Computed values

1. O vacancy with added H and OH near the interface of nitrided SiO2 on the polar faces of 4H-SiC, 0.9 Å into the amorphous SiO2 from interface 1, the Si face, (0001), of 4H-SiC against nitrided SiO2: r2SCAN (remark: one site in one model; shallow levels aren't counted; a lower structure may be missing) trap charge state in equilibrium with EF at Ev of 4H-SiC 2 e, q at EF = E_CBM (4H-SiC) 0.00 e